According to rev-vdW-DF2, a single Ga_N substitution 2.1 Å below the (100) surface of TiN (remark: run without spin, though it may be magnetic) has a height of Ga above the clean surface's top atoms of -1.93 Å, a displacement of Ga from the lattice site of 0.21 Å, a distance from Ga to the nearest Ti of 2.28 Å, a Bader charge of Ga of -0.90 e and a largest displacement of a host atom of 0.52 Å.
According to rev-vdW-DF2, Ga_Co in CoSi₂(110) (Co/Si-terminated, site depth 3.8 Å) has a height of Ga above the clean surface's top atoms of -3.64 Å, a displacement of Ga from the lattice site of 0.15 Å, a distance from Ga to the nearest Si of 2.51 Å, a Bader charge of Ga of -0.30 e and a largest displacement of a host atom of 0.35 Å.